Computed values

LiTaO3 (R3c), LiNbO3-type structure, in shear on (11-20) along [1-100], other stresses relaxed; r2SCAN meta-GGA; minimum eigenvalue of the acoustic tensor at 10.5% shear strain 51.7 GPa; minimum eigenvalue of the acoustic tensor at 14% shear strain 30.9 GPa
V_Ru at the Al-terminated (100) surface of CsCl-type RuAl, unreconstructed, termination with the lowest surface energy; RPBE (remark: not checked against measurements; uses lower magnetic states in which it wasn't relaxed); E_form^eff (T = 300 °C, vs. bulk crystal at exact stoichiometry) 1.36 eV
reactant complex (RC) for SiCl3(CH2CH2CH3) + Si(O)(OSiH3)3 → SiCl3(CH2CH2CH2) + Si(OH)(OSiH3)3 in the gas phase, doublet; second reactant: a molecular model of a non-bridging oxygen, which is an Si-O radical; surface modeled: silica; r²SCAN-D4//ωB97X-D3(BJ) (remark: not checked against measurements); relative enthalpy at 298 K (vs. separated reactants) -25.0 kJ mol⁻¹
free-standing (101) slab of polar orthorhombic (Pca21) ZrO2 with 8 cation layers, polar axis along c, uptake of 1 HCl per face per 37 Å² cell, face polarity as cut; r²SCAN on r²SCAN+rVV10 geometries (remark: not checked against measurements; the film left that phase as it relaxed, and what it became depends on the search); surface excess energy per unit area relative to the parent crystal and gaseous HCl at 0 K, averaged over both sides 0.664 J m⁻²; energy with respect to the bulk monoclinic (P21/c) phase and isolated HCl at 0 K 242.2 meV per cation; [E(slab + n HCl) − E(bare slab) − n E(HCl)]/n -2.862 eV
amorphous InGaZnO4 of low density (4.75 g/cm³), O atom (bonded to 1 In and 2 Ga; 3.82 Å from the defect) at interstitial H (charge -1; as H on metal; nearest metals In at 1.7 Å, Zn at 2.8 Å, Ga at 3.6 Å and Ga at 3.8 Å); r2SCAN meta-GGA (remark: such values missed their lab check; a learned potential made the glass; usually not the lowest form at this charge); C_Q(¹⁷O) 3.98 MHz; asymmetry ηQ of the quadrupole coupling tensor 0.34
Cu (Fm-3m), Ni migration by the vacancy mechanism, on Cu's site, paired with a vacancy of Cu; r2SCAN meta-GGA (remark: not checked against measurements); 3D migration barrier 1.16 eV; highest saddle-point energy for solute jumps, relative to the most stable solute–vacancy pair 1.16 eV; impurity–vacancy binding energy (positive if attractive) 0.00 eV
clean (0001) surface of ruthenium, Cl atom (bonded to Ti, and to Ru of the surface; one of 2 alike) of intact adsorbed TiCl4, adsorption density 0.99 nm⁻²; PBEsol ΔSCF on r²SCAN+rVV10 geometries (remark: not checked against measurements); Cl 2p3/2 binding energy shift relative to Cl bonded to Ti in gas-phase TiCl4 (work function of the adsorbate-free surface added) -2.31 eV
the aqueous cleavage of the Ga-O bond of Ga(OH)2(H2O)-OSi(OH)3 (a cluster model of a silicate of Ga) by HF2⁻, 3 further explicit waters, etchant at 1 mol/L, a path on which the metal first binds the new group; PBE0-D3(BJ)/SMD//B3LYP-D4 (remark: this method missed its lab check; the metal has fewer neighbors than in many solids, so may react far more easily than its film; the metal may hold too few waters; ωB97M-V's barriers on metals are below measured ones; forms with a further bridge, which can be much lower, were left out); Gibbs energy of activation at 25 °C taken as the largest increase from the reactants or any preceding minimum 37.0 kJ mol⁻¹; log10 of the Eyring rate constant per bond (s⁻¹) at 25 °C and 1 M etchant 6.3
a-InGaZnO (In:Ga:Zn = 5:1:6), O atom (neighbours Zn at 1.91 Å (which has 4 O), Zn at 1.97 Å (4 O), Zn at 2.01 Å (5 O), In at 2.30 Å (6 O); 2.37 Å from the defect) with the most spin in its sphere at interstitial H (charge 0; as H on metal; nearest metals Zn at 1.6 Å, Zn at 1.8 Å, Zn at 2.4 Å, Zn at 3.2 Å and Zn at 3.3 Å); LAK on r²SCAN geometries (remark: a learned potential made the glass; the structure isn't a minimum in HSE06; this form is never the stable one in HSE06); s-projected atomic spin population (PAW sphere) 0.005 electrons; l = 1 projected spin population in the atom's PAW augmentation sphere 0.213 electrons
the gas-phase ion-pair formation e⁻ + InH3(OMe2) → InH2(OMe2)⁺ + H⁻ + e⁻; CCSD(T)//ωB97X-D3(BJ) (remark: not checked against measurements); 0 K thermochemical threshold energy 7.97 eV
the reaction SiH3OCH(CH3)2* → SiH2OCH(CH3)2* + H* on Si-terminated C49-TiSi2(021) (axes a < c < b); harmonic transition-state theory on optB88-vdW//rev-vdW-DF2 (remark: the same calculation in rev-vdW-DF2 missed its lab check on barriers; the barrier may be too low, as DFT didn't follow the whole path); base-10 logarithm of the forward reaction rate constant in s⁻¹ at 200 °C 10.3; base-10 logarithm of the forward reaction rate constant in s⁻¹ at 300 °C 10.6; base-10 logarithm of the forward reaction rate constant in s⁻¹ at 400 °C 10.8; log10 of the site-normalized backward rate constant in s⁻¹ at unit coverages, 300 °C 3.2; log10 of the reactive sticking probability at 300 °C -1.3
dissociation of MoOFCl⁻ into MoFCl⁻ and O in the gas phase; ωB97M-V//ωB97X-D3(BJ) (remark: not checked against measurements); dissociation energy (T = 0 K) 6.72 eV